DFT results

* Cs2UO4 in I4/mmm, (001) surface: r²SCAN+rVV10 valence band maximum below the vacuum level 3.40 eV
* Sc2ThN3 in P-3m1: r²SCAN E_form -1.88 eV per atom
* ordered Cs0.5Li0.5Mg2B5F20 in P-1: r²SCAN bulk modulus K 5 GPa
* potassium niobium oxide (KNbO2) in R3m: the study of doping limits (r²SCAN, against HSE06's band edges) p-type doping limit above the VBM -1.80 eV
* tantalum selenide (TaSe3) in P21/m, (10-1) facet: r²SCAN+rVV10 vacuum work function 4.56 eV
* niobium tin carbide (Nb2Sn3C) in P-3m1: r²SCAN+rVV10 rigidity modulus 20 GPa, elastic modulus (E) 56 GPa
* lead hafnium oxide (PbHf15O32) in P1: r²SCAN cell volume per atom 11.6 Å3/atom
* bismuth titanium oxide (Bi2Ti3O9) in Ima2: r²SCAN+rVV10 crystallographic density D_x 6.68 g cm⁻³, cohesive energy 5.90 eV per atom
* Co4BeGeB2 in I4/mcm: r²SCAN E_form -0.23 eV per atom
* gahnite (ZnAl2O4): r²SCAN rigidity modulus 110 GPa, elastic modulus (E) 281 GPa [experiment: shear modulus = 95.1 GPa (gahnite, Voigt-Reuss-Hill average, Brillouin scattering), Young's modulus = 242 GPa (spinel, ceramic, fully dense)]
* ordered BeSn0.5Ge0.5P2 in I-4: r²SCAN elongation of the crystal's equilibrium form 1.05, equilibrium morphology flatness 1, relative area of the most exposed facet family in the Wulff construction 34 %, Wulff-averaged surface energy 1.08 J/m^2, energy of formation for a particle 5 nanometres in size -0.145 eV per atom, equilibrium morphology sphericity 0.96
* BaO in P63/mmc: r²SCAN cell volume per atom 20.9 Å3/atom